Computed values

compound & system & theory & remark & Bader charge of K [e] & Bader region volume of the K atom [Å3] & K magmom [μB] & shortest interatomic distance from K [Å] \\
\hline
amorphous Ru$_{37}$Ta$_{37}$N$_{26}$ with one Ru atom replaced by K & mean over sites & r2SCAN & a learned potential made the glass & 0.52 & 13.0 & 0 & 2.54 \\